Computed values

HSE predicts that the S_Cl defect (site 2 of 2) in AuCl2IRb4 (P2/m) (site fraction 1/8) (remark: doubtful) has a largest atomic spin magnetic moment of 0.885 μB.